We ran HSE on Cl occupying the oxygen site in underdense a-InGaZnO4 (ρ = 5.24 g cm⁻³) (at an O position whose bonds measured 1.81 and 1.86 Å to Ga and 2.00 Å to Zn before the defect was introduced) (remark: a learned potential made the glass; not checked against measurements; one site in one model) and found that its ΔE for filling V_O with ½Cl2 (q = 0 → +1, EF = E_CBM, negative if favorable) is -1.72 eV and its ΔE for filling V_O with ½Cl2 (q = +2 → +1, EF = E_CBM, negative if favorable) is -2.94 eV.